* TiNbFe4 (F-43m): SevenNet-0 (machine-learned potential) GH 52.98 GPa, modulus of elasticity (Hill average) 140.8 GPa, second-order elastic constant C11 201.0 GPa, second-order elastic constant C12 105.5 GPa, second-order elastic constant C44 56.80 GPa, ν_VRH 0.329
* trigonal GaAlNP (No. 156): GGA-PBE (remark: doubtful) GH 61.48 GPa, modulus of elasticity (Hill average) 154.5 GPa, second-order elastic constant C11 185.4 GPa, second-order elastic constant C12 61.79 GPa, second-order elastic constant C13 54.47 GPa, second-order elastic constant C33 246.1 GPa
* trigonal S (No. 152): GGA-PBEsol (remark: doubtful) GH 6.91 GPa, modulus of elasticity (Hill average) 17.37 GPa, second-order elastic constant C11 7.27 GPa, second-order elastic constant C12 2.69 GPa, second-order elastic constant C13 7.53 GPa, second-order elastic constant C33 119.7 GPa; vs experimental value: S (Fddd): Young's modulus 19.5 GPa; S (amorphous, glassy): shear modulus 2.1 GPa (273 K)
* In7GaAs6Sb2 (Pm): PET-OMat-S (machine-learned potential) GH 23.77 GPa, modulus of elasticity (Hill average) 60.70 GPa
* Nb4TaN5 (C2/m): PET-OMat-S (machine-learned potential) GH 104.1 GPa, modulus of elasticity (Hill average) 278.0 GPa, ν_VRH 0.335, vL (polycrystal) 6.706 km s⁻¹, polycrystalline shear wave velocity 3.342 km s⁻¹, ΘD (elastic) 500.6 K
* cubic BaHfAl4 intermetallic (No. 216): MACE-MPA-0 (machine-learned potential) GH 36.41 GPa, modulus of elasticity (Hill average) 94.05 GPa, second-order elastic constant C11 122.8 GPa, second-order elastic constant C12 51.44 GPa, second-order elastic constant C44 36.90 GPa, ν_VRH 0.292
* monoclinic tin silicide (SnSi4) (No. 12): GFN1-xTB (tight binding) GH 37.40 GPa, modulus of elasticity (Hill average) 97.14 GPa, ν_VRH 0.298, Vickers hardness (empirical model) 5.648 GPa, vL (polycrystal) 6.335 km s⁻¹, polycrystalline shear wave velocity 3.395 km s⁻¹
* face-centered cubic Ac: CHGNet 0.3.0 (machine-learned potential) GH 4.27 GPa, modulus of elasticity (Hill average) 12.12 GPa, second-order elastic constant C11 26.58 GPa, second-order elastic constant C12 23.53 GPa, second-order elastic constant C44 8.26 GPa, ν_VRH 0.418
* cubic cesium tin iodide (Cs2SnI6) (No. 225): GGA-PBEsol GH 5.37 GPa, modulus of elasticity (Hill average) 13.87 GPa, second-order elastic constant C11 15.30 GPa, second-order elastic constant C12 9.02 GPa, second-order elastic constant C44 7.69 GPa, ν_VRH 0.292
* trigonal Zr2SSe3 (No. 164), ordered, space group P-3m1, 25% unlike pairs: GFN1-xTB (tight binding) (remark: doubtful: it relaxed to a cell whose proportions differ from the given one's by over 8%) GH 16.26 GPa, modulus of elasticity (Hill average) 43.16 GPa, Γ-point frequency of the computational cell's topmost phonon branch 254.8 cm-1, energy per atom referenced to the P3m1 atomic arrangement -0.197 meV atom⁻¹
* monoclinic Si3Ge7 (No. 8): PET-MAD-S 1.6 (machine-learned potential) GH 43.38 GPa, modulus of elasticity (Hill average) 108.1 GPa, ν_VRH 0.246, Vickers hardness (empirical model) 6.551 GPa, vL (polycrystal) 5.365 km s⁻¹, polycrystalline shear wave velocity 3.113 km s⁻¹
* orthorhombic HfSnSi4Ge6 (No. 21): SevenNet-l3i5 (machine-learned potential) GH 22.83 GPa, modulus of elasticity (Hill average) 61.88 GPa